Calculated properties

1. the gas-phase ligand exchange Mo(CH2CHCH2)4 + BH3 → MoH(CH2CHCH2)3 + BH2CH2CHCH2: ωB97X-D3(BJ) molar entropy of the transition structure for elementary step 1 of 2 on the singlet PES relative to the separated reactants (298 K, 1 bar) -141.8 J/(mol K), ZPE contribution to ΔH‡ referenced to infinitely separated reactants (singlet channel, step 1 of 2) 9.4 kJ mol⁻¹